amorphous HfO2 film surface with an areal OH density of 6.7/nm², reaction O-H* + HfCp(NMe2)3 → O-Hf(C5H5)(NMe2)2* + HNMe2 (HfCp(NMe2)3 = (cyclopentadienyl)tris(dimethylamido)hafnium) at a full inhibitor layer of butyl(dimethylamino)dimethylsilane (bound by SiMe2(nBu)(NMe2) + H* → SiC6H15* + C2H7N; 2.5 per nm²), at a gas pressure of 10 Pa, in a 1.19 nm² simulation cell by transition-state theory on optB88-vdW//r2SCAN+rVV10 (remark: not checked against measurements; from a constrained structure, not a true saddle; one patch of a glass that a learned potential made; with estimated vibrations) -> log10 of the rate constant of the reaction from the adsorbed state in s⁻¹ (250 °C) -53.5
methylated a-SiO2 representing SiOCH, with surface densities of 2.8 nm⁻² for Si-CH3 and 1.4 nm⁻² for OH, reaction C-H* + RuO4 → C-(RuO4·H)* at a full inhibitor layer of pivalic acid (bound by tBuCOOH + OH* → C5H9O2* + H2O; 0.7 per nm²), at a gas pressure of 10 Pa, in a 1.45 nm² simulation cell by transition-state theory on rev-vdW-DF2//r2SCAN+rVV10 (remark: not checked against measurements; one patch of a glass that a learned potential made; the slab may have a lower form; with estimated vibrations) -> log10 of the rate constant of the reaction from the adsorbed state in s⁻¹ (250 °C) -0.9
dimerized (100) face of Si0.5Ge0.5 (2×1 reconstruction, every dimer atom singly Cl-terminated), reaction Ge2H6 → GeH2(GeH3)* + H*, at a gas pressure of 10 Pa, in a 1.22 nm² simulation cell by transition-state theory on HSE06-D3(BJ)//r2SCAN+rVV10 (remark: r2SCAN+rVV10 missed its lab check on sticking probabilities; a lower, reacted state exists; one random arrangement of the alloy; with estimated vibrations) -> log10 of the rate constant of the reaction from the adsorbed state in s⁻¹ (250 °C) -4.0
amorphous Si3N4 with 4.3×10¹⁴ cm⁻² NH2 and 4.3×10¹⁴ cm⁻² NH, reaction [C6H5S]* + Ru(tmm)(CO)3 → [C6H5S]Ru(tmm)(CO)2* + CO (Ru(tmm)(CO)3 = tricarbonyl(trimethylenemethane)ruthenium) at a full inhibitor layer of benzenethiol (bound by PhSH + NH2* → C6H5S* + NH3; 3.4 per nm²), at a gas pressure of 10 Pa, in a 1.16 nm² simulation cell by transition-state theory on optB88-vdW//r2SCAN+rVV10 (remark: not checked against measurements; a higher saddle may lie on the way; an unconfirmed saddle; its edge-sharing tetrahedra may be unusually reactive; one patch of a glass that a learned potential made; the slab has a lower form; with estimated vibrations) -> log10 of the rate constant of the reaction from the adsorbed state in s⁻¹ (250 °C) -15.4
amorphous Al2O3 film surface with an areal OH density of 7.2/nm², reaction O-H* + MoO2Cl2 → O-MoO2Cl* + HCl at a full inhibitor layer of butylphosphonic acid (bound by BuPO3H2 + OH* → PC4H10O3* + H2O; 5.4 per nm²), less one molecule per cell,, at a gas pressure of 10 Pa, in a 1.11 nm² simulation cell by transition-state theory on optB88-vdW//r2SCAN+rVV10 (remark: not checked against measurements; a higher saddle may lie on the way; one patch of a glass that a learned potential made; the reference layer relaxed to a lower form; the slab has a lower form; with estimated vibrations) -> log10 of the rate constant of the reaction from the adsorbed state in s⁻¹ (400 °C) 6.2
Cu2O(100) with 5.6 bridging OH per nm² (a model of copper's native oxide), reaction H2 → H* + H*, 1.43 nm² cell, gas at 10 Pa by transition-state theory on rev-vdW-DF2//r2SCAN+rVV10 (remark: r2SCAN+rVV10 missed its lab check on barriers; a higher saddle may lie on the way; a lower path may exist; with estimated vibrations) -> log10 of the rate constant of the reaction from the adsorbed state in s⁻¹ (250 °C) -3.4
bare (110) face of tungsten, reaction SiH2(NEt2)2 → SiH(NEt2)2* + H* (SiH2(NEt2)2 = bis(diethylamino)silane) at a full inhibitor layer of (dimethylamino)trimethylsilane (bound by SiMe3(NMe2) → SiC5H14N* + ½ H2; 2.0 per nm²), at a gas pressure of 10 Pa, in a 1.48 nm² simulation cell by transition-state theory on rev-vdW-DF2//r2SCAN+rVV10 (remark: not checked against measurements; from a constrained structure, not a true saddle; the inhibitors move aside, over an unknown barrier; the top may be a constrained point on the way into the layer; with estimated vibrations) -> log10 of the rate constant of the reaction from the adsorbed state in s⁻¹ (250 °C) 5.4
bare (110) face of molybdenum, reaction MoCp2H2 → MoH(C5H5)2* + H* (MoCp2H2 = bis(cyclopentadienyl)dihydridomolybdenum) at a full inhibitor layer of aniline (bound by aniline → C6H6N* + ½ H2; 2.6 per nm²), at a gas pressure of 10 Pa, in a 1.54 nm² simulation cell by transition-state theory on rev-vdW-DF2//r2SCAN+rVV10 (remark: not checked against measurements; a spectator ligand has slipped on or left its metal; from a constrained structure, not a true saddle; the inhibitors move aside, over an unknown barrier; with estimated vibrations) -> log10 of the rate constant of the reaction from the adsorbed state in s⁻¹ (250 °C) -17.6
bare TiN(100), reaction Hf(NMe2)4 → C8H23HfN4* + H* (by C-H scission, on the surface's metal atoms; Hf(NMe2)4 = tetrakis(dimethylamido)hafnium) at a full inhibitor layer of butylphosphonic acid (bound by BuPO3H2 → PC4H10O3* + ½ H2; 5.6 per nm²), 1.78 nm² cell, gas at 10 Pa by transition-state theory on optB88-vdW//r2SCAN+rVV10 (remark: not checked against measurements; a surface atom is drawn up, over an unknown barrier; from a constrained structure, not a true saddle; its electronic state is in doubt; with estimated vibrations) -> log10 of the rate constant of the reaction from the adsorbed state in s⁻¹ (250 °C) -83.8
bare (0001) face of ruthenium, reaction [C4H7O2]* + Ru(EtCp)2 → EtCp* + [C4H7O2]Ru(EtCp)* (Ru(EtCp)2 = bis(ethylcyclopentadienyl)ruthenium) at a full inhibitor layer of butanoic acid (bound by nPrCOOH → C4H7O2* + ½ H2; 6.3 per nm²), at a gas pressure of 10 Pa, in a 1.57 nm² simulation cell by transition-state theory on rev-vdW-DF2//r2SCAN+rVV10 (remark: not checked against measurements; a structure isn't fully relaxed; a surface atom is drawn up, over an unknown barrier; from a constrained structure, not a true saddle; its electronic state is in doubt; with estimated vibrations) -> log10 of the rate constant of the reaction from the adsorbed state in s⁻¹ (250 °C) -95.9
hydroxylated m-ZrO2(-111) with 4.5 × 10¹⁴ bridging OH/cm², reaction [C4H10O3P]H* + MoO2Cl2 → [C4H10O3P]MoOCl2(OH)* at a full inhibitor layer of butylphosphonic acid (bound by BuPO3H2 + OH* → PC4H10O3* + H2O; 4.5 per nm²), less one molecule per cell,, at a gas pressure of 10 Pa, in a 1.33 nm² simulation cell by transition-state theory on optB88-vdW//r2SCAN+rVV10 (remark: not checked against measurements; an unconfirmed saddle; the reference layer relaxed to a lower form; with estimated vibrations) -> log10 of the rate constant of the reaction from the adsorbed state in s⁻¹ (400 °C) 3.6
amorphous TiO2 film surface with an areal OH density of 4.1/nm², reaction O-[C4H12NSi]* + Hf(NMe2)4 → O-Hf(NMe2)3* + [C4H12NSi]NMe2* (Hf(NMe2)4 = tetrakis(dimethylamido)hafnium) at a full inhibitor layer of bis(dimethylamino)dimethylsilane (bound by SiMe2(NMe2)2 + H* → SiC4H12N* + C2H7N; 2.0 per nm²), less one molecule per cell,, at a gas pressure of 10 Pa, in a 1.46 nm² simulation cell by transition-state theory on optB88-vdW//r2SCAN+rVV10 (remark: not checked against measurements; from a constrained structure, not a true saddle; one patch of a glass that a learned potential made; the true top may be higher; with estimated vibrations) -> log10 of the rate constant of the reaction from the adsorbed state in s⁻¹ (250 °C) -4.1
bare (111) face of copper, reaction [C5H4N]* + Ru(EtCp)2 → EtCp* + [C5H4N]Ru(EtCp)* (Ru(EtCp)2 = bis(ethylcyclopentadienyl)ruthenium) at a full inhibitor layer of pyridine (bound by pyridine → C5H4N* + ½ H2; 4.7 per nm²), at a gas pressure of 10 Pa, in a 1.48 nm² simulation cell by transition-state theory on rev-vdW-DF2//r2SCAN+rVV10 (remark: not checked against measurements; from a constrained structure, not a true saddle; with estimated vibrations) -> log10 of the rate constant of the reaction from the adsorbed state in s⁻¹ (250 °C) -47.1
amorphous Ta2O5 film surface with an areal OH density of 4.7/nm², reaction HfCp(NMe2)3 → Hf(C5H5)(NMe2)2* + NMe2* (HfCp(NMe2)3 = (cyclopentadienyl)tris(dimethylamido)hafnium), at a gas pressure of 10 Pa, in a 1.27 nm² simulation cell by transition-state theory on optB88-vdW//r2SCAN+rVV10 (remark: r2SCAN+rVV10 missed its lab check on sticking probabilities; one patch of a glass that a learned potential made; the slab has a lower form; with estimated vibrations) -> log10 of the rate constant of the reaction from the adsorbed state in s⁻¹ (250 °C) 10.5
Co native oxide surface model: wurtzite CoO(0001), 5.7 OH/nm², all bridging, reaction [C4H9S]* + Ru(EtCp)2 → EtCp* + [C4H9S]Ru(EtCp) (Ru(EtCp)2 = bis(ethylcyclopentadienyl)ruthenium) at a full inhibitor layer of butanethiol (bound by BuSH + OH* → C4H9S* + H2O; 5.7 per nm²), less one molecule per cell,, at a gas pressure of 10 Pa, in a 1.40 nm² simulation cell by transition-state theory on optB88-vdW//r2SCAN+rVV10 (remark: not checked against measurements; from a constrained structure, not a true saddle; its electronic state is in doubt; this method nearly closes the oxide's gap; with estimated vibrations) -> log10 of the rate constant of the reaction from the adsorbed state in s⁻¹ (250 °C) -46.5